DFT results

| formula | symmetry | case | theory | remark | largest single-site spin moment (m_max) [μB] | experiment |
|---|---|---|---|---|---|---|
| VBiO3 | Pnma | - | r2SCAN | - | 1.650 | - |
| MnSrF5 | C2/c | - | GAM | not the ground state | 3.807 | - |
| Nb2FeO6 | C2/m | - | HISS | - | 3.573 | Nb2FeO6 (Pbcn): ordered moment 3.87 μB (for Fe, 4.2 K) |
| GdRbTe4 | P4/nbm | - | TASK | - | 6.800 | - |
| LiNbO3-type TiZnO3 | R3c | Zn-site W (W_Zn), 1 in every 8 substituted | r2SCAN | doubtful: two programs disagree under PBEsol | 1.302 | - |
| In2Ge2O7 | Fd-3m | Rh substituting for Ge, 1 in 8 | r2SCAN | doubtful: the run may have ended in a false, metastable or unconverged electronic or spin state | 0.558 | - |
| Ag2Cr2SiS6 | C2/m | (010) surface, 5.1 Å film | PBEsol | not the ground state | 2.811 | - |
| MnCs2Br6 | - | (111) surface slab, roughly 12 angstroms thick, using the ordered phase's crystallographic axes, outermost cesium atoms replaced by thallium | PBEsol | - | 2.915 | - |
| NiAsO4(100) | I41md | 9.3 Å thick | GAM | - | 1.018 | - |
| K2NaCrH6 | Fm-3m | neutral Cr interstitial, 30-atom cell | PBEsol | - | 3.294 | - |
| SrCoTeO5 | C2/c | (110) surface, 10.4 Å film | HSE06 | - | 2.592 | - |
| RbMnP | P4/nmm | (101) surface, 14.5 Å film | r2SCAN | - | 2.997 | - |